DFT results

1. α-cristobalite SiO2(101) with a single-silanol density of 4.9 nm⁻², band of the umbrella of CH3 bonded to O (2 modes per cell) at the reacting site after the step O-Hf(OMe)3* → O-HfH(OMe)2* + H2C=O (earlier: Hf(OMe)4 monomer binds at O-H and loses OMe as MeOH), 1.6 nm² supercell: r2SCAN+rVV10 (remark: not checked against measurements; the product may have lower forms) out-of-plane IR intensity per cell 0.6 km/mol